First-principles data

- AlB3N4 (Pmm2): DFT (PBEsol) (remark: doubtful: it includes the strain energy of another functional's geometry) enthalpy of formation -0.9 eV/atom
- AsSbSeTe2, freestanding sheet: optB88-vdW enthalpy of formation 0.0 eV/atom
- Zn2CdS3 (Cmc21): DFT (r2SCAN) enthalpy of formation -0.9 eV/atom
- GeInSbSe4 (I-4m2): SevenNet-0 (machine-learned potential) enthalpy of formation -0.2 eV/atom